Simulation summary

Task: estimate the r2SCAN result for Tm6MnBi2 (P-62m) (remark: 4f moments left out).
Answer: magnetic moment 0.1 μB per atom

Q: What does PBE give for VPtP (Pnma)?
A: The magnetic moment is 0.0 μB per atom.

Q: What does r2SCAN+rVV10 give for monoclinic SrCa2Cl6 (strontium calcium chloride) (No. 15)?
A: The E_hull (compound itself excluded from the hull) is 36 meV per atom.

Q: What does PBEsol+U+V give for scheelite-type CaMoO4 (element: Mo)?
A: The average Hubbard interaction ⟨U⟩ by the linear-response (LR) method is 3.72 eV, the metal–ligand Hubbard ⟨V⟩ (LR) is 1.34 eV and the d-projected weight at the valence-band maximum (VBM) within PBEsol+U+V is 0.0 %.

Task: estimate the r2SCAN result for tetragonal Li2BaAg intermetallic (No. 129).
Answer: magnetic moment 0.0 μB per atom

Task: estimate the r2SCAN result for cubic CeB12 (cerium boride) (No. 225).
Answer: magnetic moment 0.0 μB per atom

Task: estimate the r2SCAN result for hexagonal KBeAs (potassium beryllium arsenide) (No. 194).
Answer: volume 23 Å3/atom

Q: What does r2SCAN give for NaAgTa2O6 (R-3)?
A: The magnetic moment is 0.0 μB per atom.

Q: What does r2SCAN give for tetragonal LuNiP (lutetium nickel phosphide) (No. 109)?
A: The D_calc is 9.20 g/cm³, the E_coh per atom is 5.40 eV per atom and the density of states at the Fermi level is 0.46 per eV per atom.

Task: estimate the r2SCAN result for Sc2Hf5O13 (P1).
Answer: formation energy from the elements -3.8 eV per atom

Task: estimate the r2SCAN+D4 result for monoclinic PoSe2 (No. 12).
Answer: computed ΔE (lowest direct gap − fundamental gap, free-standing 1L) 0.26 eV, IP of the freestanding monolayer 5.67 eV, vacuum level difference across the freestanding monolayer 0.00 eV, computed band gap increase from bulk to freestanding monolayer 1.10 eV and net magnetic moment per unit area of a freestanding monolayer 0 μB per nm²

Task: estimate the r2SCAN result for cubic Ti2OsIr intermetallic (No. 225) (no spin).
Answer: bulk modulus B 251 GPa